Computed values

Formula	System	Method	Remark	Result
amorphous InGaZnO_x (In/Ga/Zn molar ratio 4/2/3)	O atom (of a hydroxyl; neighbours Ga at 1.93 Å (which has 4 O), In at 2.28 Å (6 O); H at 1.010 Å; 1.01 Å from the defect) at interstitial H (charge +1; as a hydroxyl; nearest metals Ga at 2.4 Å, In at 2.7 Å, Ga at 2.8 Å, In at 2.8 Å and In at 2.8 Å)	LAK ΔSCF on r2SCAN geometries	a learned potential made the glass; without the cell's charged background, about 0.2 eV higher per unit of positive charge	ΔE$_{B}$(O 1s) with respect to the pristine-film O average 1.66 eV
a-InGaZnO$_{4}$ (cooling rate 3 K/ps)	O atom (neighbours Ga at 1.95 Å (which has 4 O), Ga at 2.00 Å (4 O), In at 2.07 Å (4 O), Zn at 2.11 Å (5 O); 2.44 Å from the defect) at an O vacancy (charge +2; the missing O was bonded to 2 In, 1 Ga and 1 Zn; nearest metals Zn at 2.0 Å, In at 2.4 Å, Ga at 2.6 Å, In at 2.8 Å and Zn at 3.2 Å)	LAK ΔSCF on r2SCAN geometries	not checked against measurements; a learned potential made the glass; without the cell's charged background, about 0.2 eV higher per unit of positive charge	ΔE$_{B}$(O 1s) with respect to the pristine-film O average 1.09 eV
(101) face of alpha-cristobalite SiO$_{2}$ carrying 4.9 hydroxyls per square nanometre as single silanols	O atom (in C8H14HfNO; bonded to C and Hf; accepting an H bond from O) of the adsorbed product of the step O-Hf(C5H5)(NMe2)2* + MeOH → O-Hf(C5H5)(NMe2)(OMe)* + HNMe2 (earlier: HfCp(NMe2)3 binds at O-H and loses NMe2 as HNMe2), surface coverage 0.61 nm⁻²	r2SCAN ΔSCF on r2SCAN+rVV10 geometries	not checked against measurements; the product may have lower forms	chemical shift ΔE$_{b}$ of the O 1s binding energy relative to O bound to H and C in gaseous methyl alcohol -1.82 eV; initial-state part of the O 1s shift (relative to O bonded to H and C in gaseous MeOH) 0.60 eV; final-state (screening) part of the O 1s shift (relative to O bonded to H and C in gaseous MeOH) -2.42 eV
cubic In$_{2}$O$_{3}$	carbon at the oxygen position ($\mathrm{C_{O}}$), charge +2, atom: O with 1 C at 1.28 Å and 2 In at 2.34 to 2.39 Å, 1.3 Å from the defect	HSE06 ΔSCF on r2SCAN geometries	such values missed their lab check	O 1s binding energy shift with respect to the pristine bulk 3.48 eV